Calculated properties

tetragonal PtS, biaxially strained by -1.5% in the (100) plane by r2SCAN → cell parameter along the c axis 6.019 angstrom, calculated density 10.27 g/cm^3, average nearest-neighbor distance 2.302 angstrom, shortest Pt–neighbor distance in the first coordination shell 2.298 angstrom, longest Pt–X distance (X = first-shell neighbor) 2.313 angstrom, strain perpendicular to the (100) plane 1.340 %; vs observed: unstrained PtS (cooperite, P42/mmc): a = 3.47, c = 6.12 Å; unstrained PtS (cooperite, tetragonal, P42/mmc): density = 10.04 g/cm³
GaGeO3 (P-31m, No. 162), uniaxial strain ε = -2.4% along [11-20] by r2SCAN → cell parameter along the c axis 5.882 angstrom, calculated density 5.136 g/cm^3, average nearest-neighbor distance 1.812 angstrom, shortest O–neighbor distance in the first coordination shell 1.777 angstrom, longest O–X distance (X = first-shell neighbor) 1.980 angstrom, mean transverse normal strain 0.723 %
Cs2F6Pd (P-3m1, No. 164) by r2SCAN (remark: doubtful: two programs disagree under PBEsol) → cell parameter along the c axis 5.018 angstrom
SnPbO3 (R3) by PBEsol (remark: doubtful) → cell parameter along the c axis 19.95 angstrom